According to r2SCAN+rVV10, non-crystalline InGaZnSnOx (In:Ga:Zn:Sn = 46:24:20:10) (remark: a learned potential made the glass) has a mean Born charge of Ga of 2.94 e, a mean Born charge of In of 3.24 e, a mean Born charge of O of -2.08 e, a mean Born charge of Sn of 3.95 e and a mean Born charge of Zn of 2.14 e.

According to r2SCAN+rVV10, non-crystalline Si-Ba-Al-O-N (cation ratio Si:Ba:Al = 35:33:32, N/(N+O) = 0.24) (remark: a learned potential made the glass; this method failed its lab check; its conductivities tend to be low) has an Allen-Feldman thermal conductivity at 100 K of 0.319 W/mK, an Allen-Feldman thermal conductivity at 150 K of 0.434 W/mK, an Allen-Feldman thermal conductivity at 200 K of 0.516 W/mK, an Allen-Feldman thermal conductivity at 250 K of 0.575 W/mK, an Allen-Feldman thermal conductivity at 400 K of 0.675 W/mK and an Allen-Feldman thermal conductivity at 500 K of 0.708 W/mK.

At the r2SCAN level, non-crystalline HfLaTiOx (Hf:La:Ti = 37:37:26) (remark: a learned potential made the glass) shows a zero-frequency dielectric constant of 22.389.

According to r2SCAN, a-Ti–Zr–Si–B (37 at.% Ti, 27 at.% Zr, 16 at.% Si and 20 at.% B) (remark: a learned potential made the glass) has a harmonic specific heat at 100 K of 0.227 kJ/(kg K), a harmonic specific heat at 150 K of 0.318 kJ/(kg K), a harmonic specific heat at 200 K of 0.375 kJ/(kg K), a harmonic specific heat at 250 K of 0.411 kJ/(kg K), a harmonic specific heat at 300 K of 0.435 kJ/(kg K) and a harmonic specific heat at 400 K of 0.463 kJ/(kg K).